* polar orthorhombic (Pca21) ZrO2 with Ce on 12.5% of the cation sites, with the dopants filling adjacent cation planes in turn, normal to the polar phase's a axis, stress-free, Zr28Ce4O64 cell: GGA-PBEsol lattice constant a 5.294 Å, lattice constant b 5.103 Å, lattice constant c 5.119 Å
* the gas-phase dissociative electron attachment e⁻ + Sn(OH)2 → Sn(OH)⁻ + OH: PBE0-D3(BJ)//ωB97X-D3(BJ) (remark: not checked against measurements) thermochemical threshold energy at 0 K 3.08 eV
* Co adatom on free-standing O-doped 1H-WSe2 monolayer (one upper-face Se replaced by O): HSE06+rVV10 on r²SCAN+rVV10 geometries (remark: the same calculation in r2SCAN+rVV10 missed its lab check) binding energy (at its deepest site, against the free atom, positive if bound) 0.81 eV, energy relative to the free atom (at the transition state for passing through) 0.89 eV, energy relative to an adatom on the pristine sheet (at its deepest site) -0.02 eV, energy relative to an adatom on the pristine sheet (at the transition state for passing through) 1.69 eV
* gaseous SnMe3(NHMe)⁻, doublet, anion of: trimethyl(methylamido)tin: ωB97X-D3(BJ) (remark: the ion is at best metastable) shortest Sn-C distance (center to ligand) 2.184 Å, longest Sn-C distance (center to ligand) 2.280 Å, Sn-N distance 2.223 Å, smallest C-Sn-C angle 95 degrees, largest C-Sn-C angle 102 degrees, smallest C-Sn-N angle 92 degrees
* Lu5NiPb3 in P6_3/mcm, #193, r2SCAN structure: r²SCAN + spin-orbit coupling ballistic conductance per area (across the (0001) plane) 0.369 ×10¹⁵ S/m², ballistic conductance per area (across the (10-10) plane) 0.229 ×10¹⁵ S/m², ballistic conductance per area (across the (11-20) plane) 0.228 ×10¹⁵ S/m², ballistic conductance per area (across the (10-11) plane) 0.318 ×10¹⁵ S/m²
* monoclinic Ga2O3, Mo at the Ga position, in its lowest form at each charge: r²SCAN (remark: not checked against measurements) transition level above valence band (+2/+1) 1.41 eV, pressure coefficient of the transition level's height above the valence band (+2/+1) 4 meV/GPa, pressure coefficient of the transition level's depth below the conduction band (+2/+1) 41 meV/GPa
* anatase TiO2 with 1 Ga for Ti and 1 interstitial Li in 8 formula units, lowest arrangement found, stress-free, space group P222, the ideal anatase cell's axes a ≤ b, single domain at 0 K and fixed strain: DFT-LDA (remark: the same calculation in r2SCAN+rVV10 missed its lab check) mean static permittivity 49.8, static permittivity along a 60.3, static permittivity along b 60.3, static permittivity along c 28.8
* InGaZnO4 (R3m) with Sn on 11.1% of the In sites (1.4×10²¹ cm⁻³), crystal with Ga and Zn in separate layers, periodic array of neutral dopants, at the undoped r2SCAN lattice, no spin-orbit coupling: r²SCAN (remark: the same calculation in HSE06 missed its lab check) calculated change in the band gap on doping (between the host-like band edges) -0.142 eV
* the gas-phase ion-pair formation e⁻ + HOCl → OH⁺ + Cl⁻ + e⁻: CCSD(T)//ωB97X-D3(BJ) (remark: not checked against measurements) thermochemical threshold energy at 0 K 11.70 eV
* Zn-doped tetragonal (P42/nmc) ZrO2 with Zn on 9.38% of cation sites and compensating vacancies on 4.69% of O sites, stress-free, one quasi-random Zr29Zn3O61 cell: r²SCAN+rVV10 (remark: the tetragonal cell is distorted, and is tetragonal only on average) volume per cation site 33.47 Å³
* clean silicon (001) surface with a 2×1 reconstruction, reaction Si2H6(g) → Si2H5* + H* (dissociative adsorption) at neighbouring atoms of two dimers in one row (bare Si and bare Si), 2.36 nm² cell: transition-state theory on HSE06-D3(BJ)//r²SCAN+rVV10 (remark: r2SCAN+rVV10 missed its lab check on barriers) log10 of the rate of crossing the barrier in s⁻¹ (from the gas at 1 Torr, per free site, 600 °C) 4.3, log10 of the rate of crossing the barrier in s⁻¹ (from the gas at 1 Torr, per free site, 800 °C) 3.7, log10 of the rate of crossing the barrier in s⁻¹ (from the gas at 1 Torr, per free site, 1000 °C) 3.4, log10 of the rate constant of crossing the barrier in s⁻¹ (from the adsorbed state, 400 °C) 10.1, log10 of the rate constant of crossing the barrier in s⁻¹ (from the adsorbed state, 600 °C) 10.4, log10 of the rate constant of crossing the barrier in s⁻¹ (from the adsorbed state, 800 °C) 10.6
* Cu in Fm-3m: r²SCAN + Boltzmann transport phonon-limited resistivity at 295 K 1.66 μΩ cm, phonon-limited resistivity at 373 K 2.14 μΩ cm, phonon-limited resistivity at 673 K 3.96 μΩ cm
* a-Al2O3 with a surface OH coverage of 7.2 per nm², W(CO)6 adsorbed on a full inhibitor layer of aniline (bound by aniline + OH* → C6H6N* + H2O; 4.5 per nm²), 1.11 nm² cell: transition-state theory on HSE06-D3(BJ)//r²SCAN+rVV10 (remark: not checked against measurements; one patch of a glass that a learned potential made; the slab has a lower form; with estimated vibrations) log10 of the rate constant of molecular desorption in s⁻¹ (150 °C) 12.7
* gas-phase reaction Ni(acac)2 + H2O → Ni(OH)(acac) + Hacac, acac: acetylacetonato: CCSD(T)//PBE0-D3(BJ) (remark: not checked against measurements; a ground state's spin is unsure) reaction enthalpy at 298 K 130.4 kJ/mol
* amorphous InGaZnO4 quenched at 270 K/ps, Zn atom (with a share of the trapped electrons; neighbours O at 2.02, 2.05 and 2.08 Å; nearest metal Ga at 2.53 Å; 1.82 Å from the defect) at an O vacancy (charge 0; the missing O was bonded to 1 In, 1 Ga and 2 Zn; nearest metals Ga at 1.5 Å, Zn at 1.8 Å, In at 2.3 Å, Zn at 2.6 Å and Ga at 3.4 Å): r²SCAN ΔSCF (remark: not checked against measurements; a learned potential made the glass; the structure isn't a minimum in HSE06; includes a lasting rearrangement of the glass) core-level Zn 2p binding-energy shift (relative to its element's mean in the defect-free film) -0.25 eV
* OH-terminated amorphous SiO2 (4.1 OH nm⁻²), band of the antisymmetric deformation of CH3 bonded to N (the lower in wavenumber of 2 such; 2 modes per cell) at the reacting site after the step O-H* + O-Hf(NEtMe)3* → (O)2Hf(NEtMe)2* + HNEtMe (earlier: Hf(NEtMe)4 binds at O-H and loses NEtMe as HNEtMe), 1.5 nm² cell: r²SCAN+rVV10 (remark: such values missed their lab check in r2SCAN+rVV10; one small patch, and a learned potential made the glass; the product may have lower forms) harmonic wavenumber (intensity-weighted mean) 1454 cm-1, harmonic wavenumber with D in place of H 1045 cm-1
* Si0.5Ge0.5(001)/SiO2 heterostructure with the Si0.5Ge0.5 epitaxially strained to Si, mean line of the regular Ge atoms inside the Si0.5Ge0.5 in a stack: PBEsol on HSE06 geometries (remark: one small model of the interface; the alloy is an ordered stand-in) standard deviation over atoms of the initial-state Ge 2p shift 0.05 eV
* polar Pca2₁ phase of Hf0.5Zr0.5O2 with 6.25 cat.% Ge, (001) film at +2% biaxial strain, one quasi-random Hf15Zr15Ge2O64 cell, uniform polarization reversal with the polar and spacer layers swapping roles: r²SCAN+rVV10 (remark: not checked against measurements; the path passes a structure below both polar states) switching barrier 2.1 meV per formula unit
* gas-phase dissociative electron attachment e⁻ + AlH2(NEt2) → AlH2⁻ + NEt2: ωB97M-V//ωB97X-D3(BJ) (remark: not checked against measurements) thermochemical threshold energy at 0 K 2.94 eV
* gaseous HfBr2: PBE0-D3(BJ) energy of the triplet relative to the singlet 22.5 kJ/mol
* the reaction Al(CH3)BrCl* → Al(CH3)Br* + Cl* on Al/Sc-terminated Al3Sc(111): rev-vdW-DF2 (remark: this method puts whole depositions too far uphill) reaction energy (each species adsorbed separately) -0.12 eV
* Be in P63/mmc, cleavage on the (11-20) plane, with a stepped cut in a cell of 3.57 × 7.84 Å: RPBE on rescaled r²SCAN geometries (remark: not checked against measurements) relaxed work of separation (both faces together, for the lowest structure found in r2SCAN) 3.96 J/m²
* a-InZnO (In:Zn = 1:3), O atom (bonded to 1 In and 3 Zn; 3.36 Å from the defect) at interstitial H (charge +1; as a hydroxyl; nearest metals Zn at 2.5 Å, In at 2.6 Å, Zn at 2.6 Å, Zn at 2.6 Å and Zn at 2.6 Å): r²SCAN (remark: such values missed their lab check; a learned potential made the glass) quadrupole coupling C_Q of ¹⁷O -3.37 MHz, field-gradient asymmetry η 0.44
* 6-atom Ir cluster on the bare TiC(100) surface, lowest form found, unreacted with the surface: RPBE (remark: the same calculation in r2SCAN+rVV10 missed its lab check; a larger cell may hold a lower, longer shape; rests on an intact structure that is metastable against reacting with the surface) energy to detach one atom as an isolated adatom 1.93 eV
* gas-phase reaction AlMe2Cl(PMe3) → AlMe2Cl + PMe3: a collision-limit estimate on PBE0-D3(BJ) (remark: not checked against measurements) log10 of an upper bound on the high-pressure rate constant in s⁻¹ (200 °C) 5.7, log10 of an upper bound on the high-pressure rate constant in s⁻¹ (300 °C) 7.9, log10 of an upper bound on the high-pressure rate constant in s⁻¹ (400 °C) 9.4
* zinc-blende AlSb, Cl at the Sb position: DD-RSH-CAM distance from the Cl atom to its nearest neighbour, Al (charge +2) 2.42 Å, displacement of the Cl atom from the lattice site (charge +2) 0.41 Å, distance from the Cl atom to its nearest neighbour, Al (charge 0) 2.39 Å, displacement of the Cl atom from the lattice site (charge 0) 1.10 Å, distance from the Cl atom to its nearest neighbour, Al (charge -2) 2.17 Å, displacement of the Cl atom from the lattice site (charge -2) 1.49 Å
* adsorption of SiCl4 on fluorinated wurtzite ZnO(0001) carrying 5.6 bridging F per square nanometre, coverage 0.92 per nm², reacted: split into SiCl3 (on F) and Cl (on Zn), 1 Si-Cl bond opened: HSE06-D3//r²SCAN+rVV10 (remark: not checked against measurements; the slab has an unscreened polarization field; other products may be lower) reactive adsorption energy from the gas (negative if exothermic) -2.35 eV
* gas-phase reaction [Zr(OH)4]2 → 2 Zr(OH)4: r²SCAN-D4//PBE0-D3(BJ) (remark: not checked against measurements) dissociation enthalpy at 298 K 138.6 kJ/mol
* amorphous indium gallium zinc oxide with an atomic ratio of In:Ga:Zn = 2:1:3, Zn atom (neighbours O at 1.91, 1.97 and 2.00 Å; nearest metal Zn at 2.86 Å; 2.16 Å from the defect) at an O vacancy (charge +1; the missing O was bonded to 1 In, 1 Ga and 2 Zn; nearest metals Ga at 1.8 Å, Zn at 2.2 Å, Zn at 2.3 Å, In at 2.5 Å and Zn at 3.5 Å): HSE06 on r²SCAN geometries (remark: a learned potential made the glass; this form is never the stable one in HSE06) net s spin on the atom (in its PAW sphere) 0.006 electrons, net p spin on the atom (in its PAW sphere) 0.011 electrons, net d spin on the atom (in its PAW sphere) 0.006 electrons
* Mo in Im-3m, #229, Ru solute atom at the (110) surface, unreconstructed, with the step along [1-11], on the vicinal (5 4 -1) surface with terraces 11.5 Å wide, one Ru per 8.1 Å of step, with Ru attached to the step as an adatom: GGA-PBEsol height above the unrelaxed step edge -0.36 Å, offset from the unrelaxed step edge towards the lower terrace 2.42 Å, shortest Ru-Mo distance 2.38 Å
* reaction Ni(tmeda)Cl* + AlH(CH3)2Cl* → Ni(tmeda)(CH3)Cl* + AlH(CH3)Cl* on Al/Ni-terminated NiAl(110), tmeda: tetramethylethylenediamine: optB88-vdW//rev-vdW-DF2 (remark: the same calculation in rev-vdW-DF2 missed its lab check; only an estimate, as no saddle converged; further bonds break past the saddle) activation barrier from the separately adsorbed reactants 1.49 eV
* gas-phase dissociation SiCl(NHMe) → Si(NHMe) + Cl: r²SCAN-D4//ωB97X-D3(BJ) (remark: not checked against measurements) bond dissociation energy at 0 K 4.47 eV